First-principles data

amorphous Ga-Zn oxide (Ga:Zn = 5:1), O atom (neighbours Ga at 1.84 Å (which has 4 O), Ga at 1.87 Å (5 O), Ga at 1.94 Å (3 O); 2.93 Å from the defect) at an O vacancy (charge +1; the missing O was bonded to 3 Ga; nearest metals Ga at 1.6 Å, Ga at 2.0 Å, Ga at 2.1 Å, Zn at 3.1 Å and Ga at 3.1 Å) by HSE06 on r²SCAN geometries (remark: not checked against measurements; a learned potential made the glass; this form is never the stable one in HSE06) -> A_iso(¹⁷O) -83.0 MHz, smallest-magnitude principal value of the ¹⁷O hyperfine tensor -74.0 MHz, ¹⁷O hyperfine coupling Ayy (intermediate-magnitude principal value) -75.0 MHz, ¹⁷O hyperfine principal value (largest in magnitude) -100 MHz
LaHg3 (P63/mmc), r2SCAN structure by HSE06 + Boltzmann transport with a constant mean free path (remark: the same calculation in r2SCAN missed its lab check; the mean Hall coefficient's sign depends on the scattering that is assumed) -> normal Hall coefficient at 295 K (low field along a, negative for n-type conduction) -0.969 ×10⁻¹⁰ m³/C, initial slope dρ_H/dB of the ordinary Hall resistivity at 295 K for B ∥ c (negative if electron-like) 2.80 ×10⁻¹⁰ m³/C, 295 K ordinary Hall coeff. (low field, avg. over directions, − for electrons, + for holes) 0.287 ×10⁻¹⁰ m³/C